TmGaO₃ (space group No. 185) by Boltzmann equation in r2SCAN -> relative coherence contribution to the lattice thermal conductivity at 300 K (BTE, r2SCAN) 3.93 %, max-to-min anisotropy ratio of the phonon thermal conductivity at 300 K from r²SCAN BTE calculations 1.22, smallest principal value of the lattice thermal conductivity tensor at 300 K from the Boltzmann transport equation with r²SCAN 14.63 W/mK, mean phonon Γ/ω at 300 K (r2SCAN BTE) 1.92 %, Tr(κL)/3 at 300 K from DFT (r2SCAN) and the Boltzmann transport equation 15.72 W/mK, isotropically averaged lattice contribution to the thermal conductivity for a crystallite size of 20 nm at 300 K (DFT, r2SCAN) 3.74 W/mK
half-Heusler ErNiBi by Boltzmann equation in r2SCAN -> relative coherence contribution to the lattice thermal conductivity at 300 K (BTE, r2SCAN) 0.55 %, max-to-min anisotropy ratio of the phonon thermal conductivity at 300 K from r²SCAN BTE calculations 1.00, smallest principal value of the lattice thermal conductivity tensor at 300 K from the Boltzmann transport equation with r²SCAN 11.90 W/mK, mean phonon Γ/ω at 300 K (r2SCAN BTE) 0.74 %, directionally averaged lattice contribution to the thermal conductivity at 300 K (DFT, r2SCAN) 11.9 W/mK
ZnInAsTe (space group No. 160) by Boltzmann equation in r2SCAN -> relative coherence contribution to the lattice thermal conductivity at 300 K (BTE, r2SCAN) 0.53 %, max-to-min anisotropy ratio of the phonon thermal conductivity at 300 K from r²SCAN BTE calculations 1.25, smallest principal value of the lattice thermal conductivity tensor at 300 K from the Boltzmann transport equation with r²SCAN 10.14 W/mK, mean phonon Γ/ω at 300 K (r2SCAN BTE) 1.53 %, Tr(κL)/3 at 300 K from DFT (r2SCAN) and the Boltzmann transport equation 11.80 W/mK
Ba2BiInS5 (space group Cmc21) by Boltzmann equation in r2SCAN+rVV10 -> relative coherence contribution to the lattice thermal conductivity at 300 K (BTE, r2SCAN) 9.41 %, max-to-min anisotropy ratio of the phonon thermal conductivity at 300 K from r²SCAN BTE calculations 2.75, smallest principal value of the lattice thermal conductivity tensor at 300 K from the Boltzmann transport equation with r²SCAN 1.02 W/mK, mean phonon Γ/ω at 300 K (r2SCAN BTE) 2.78 %, Tr(κL)/3 at 300 K from DFT (r2SCAN) and the Boltzmann transport equation 1.66 W/mK
Ba₆AgO₂ (space group No. 15) by Boltzmann equation in r2SCAN -> relative coherence contribution to the lattice thermal conductivity at 300 K (BTE, r2SCAN) 22.18 %, mean relative phonon linewidth at 300 K (r2SCAN) 3.3 %
Mg₃WN₄ (space group No. 31) by Boltzmann equation in r2SCAN -> relative coherence contribution to the lattice thermal conductivity at 300 K (BTE, r2SCAN) 0.63 %, max-to-min anisotropy ratio of the phonon thermal conductivity at 300 K from r²SCAN BTE calculations 1.32, smallest principal value of the lattice thermal conductivity tensor at 300 K from the Boltzmann transport equation with r²SCAN 31.69 W/mK, mean phonon Γ/ω at 300 K (r2SCAN BTE) 0.66 %, Tr(κL)/3 at 300 K from DFT (r2SCAN) and the Boltzmann transport equation 37.41 W/mK, isotropically averaged lattice contribution to the thermal conductivity for a crystallite size of 20 nm at 300 K (DFT, r2SCAN) 7.05 W/mK
Sr₂Sn (space group No. 62) by Boltzmann equation in r2SCAN -> relative coherence contribution to the lattice thermal conductivity at 300 K (BTE, r2SCAN) 11.88 %, max-to-min anisotropy ratio of the phonon thermal conductivity at 300 K from r²SCAN BTE calculations 1.06, lattice thermal conductivity along the least conductive direction at 300 K (r2SCAN) 1.02 W/mK, mean phonon Γ/ω at 300 K (r2SCAN BTE) 2.04 %, Tr(κL)/3 at 300 K from DFT (r2SCAN) and the Boltzmann transport equation 1.06 W/mK
BaAl₁₂O₁₉ (space group No. 186) by Boltzmann equation in r2SCAN -> relative coherence contribution to the lattice thermal conductivity at 300 K (BTE, r2SCAN) 12.40 %, mean phonon Γ/ω at 300 K (r2SCAN BTE) 1.03 %
InAlO₃ (space group No. 194) by Boltzmann equation in r2SCAN -> relative coherence contribution to the lattice thermal conductivity at 300 K (BTE, r2SCAN) 0.96 %, max-to-min anisotropy ratio of the phonon thermal conductivity at 300 K from r²SCAN BTE calculations 1.14, smallest principal value of the lattice thermal conductivity tensor at 300 K from the Boltzmann transport equation with r²SCAN 26.31 W/mK, mean phonon Γ/ω at 300 K (r2SCAN BTE) 1.04 %, Tr(κL)/3 at 300 K from DFT (r2SCAN) and the Boltzmann transport equation 28.79 W/mK, isotropically averaged lattice contribution to the thermal conductivity for a crystallite size of 20 nm at 300 K (DFT, r2SCAN) 8.76 W/mK
Ba3In2O6 (space group I4/mmm) by Boltzmann equation in r2SCAN -> relative coherence contribution to the lattice thermal conductivity at 300 K (BTE, r2SCAN) 15.31 %, max-to-min anisotropy ratio of the phonon thermal conductivity at 300 K from r²SCAN BTE calculations 1.38, smallest principal value of the lattice thermal conductivity tensor at 300 K from the Boltzmann transport equation with r²SCAN 1.89 W/mK, mean phonon Γ/ω at 300 K (r2SCAN BTE) 5.58 %, directionally averaged lattice contribution to the thermal conductivity at 300 K (DFT, r2SCAN) 2.4 W/mK
Ca2Al2O5 (space group Ima2) by Boltzmann equation in r2SCAN -> relative coherence contribution to the lattice thermal conductivity at 300 K (BTE, r2SCAN) 16.13 %, max-to-min anisotropy ratio of the phonon thermal conductivity at 300 K from r²SCAN BTE calculations 1.33, smallest principal value of the lattice thermal conductivity tensor at 300 K from the Boltzmann transport equation with r²SCAN 4.67 W/mK, mean relative phonon linewidth at 300 K (r2SCAN) 3.3 %, Tr(κL)/3 at 300 K from DFT (r2SCAN) and the Boltzmann transport equation 5.46 W/mK
ordered AgIn₀.₅Al₀.₅Se₂ (space group No. 82) by Boltzmann equation in r2SCAN -> relative coherence contribution to the lattice thermal conductivity at 300 K (BTE, r2SCAN) 16.46 %, max-to-min anisotropy ratio of the phonon thermal conductivity at 300 K from r²SCAN BTE calculations 1.17, smallest principal value of the lattice thermal conductivity tensor at 300 K from the Boltzmann transport equation with r²SCAN 0.58 W/mK, mean phonon Γ/ω at 300 K (r2SCAN BTE) 5.27 %, Tr(κL)/3 at 300 K from DFT (r2SCAN) and the Boltzmann transport equation 0.65 W/mK, isotropically averaged lattice contribution to the thermal conductivity for a crystallite size of 20 nm at 300 K (DFT, r2SCAN) 0.403 W/mK